[r²SCAN] FrRb3Se2 (francium rubidium selenide) (No. 115), neutral Rb-site vacancy (site 1 of 3), 24-atom supercell: mean outward NN displacement Δr around the defect = 0.170 Å, largest host-atom relaxation distance = 0.224 Å
[v2-sregTM] Ti9VSi6 (titanium vanadium silicide) (No. 149), neutral vanadium self-interstitial, 32-atom supercell: electronic DOS in a window of about ±0.4 eV centered on the Fermi energy = 0.705 states/eV per atom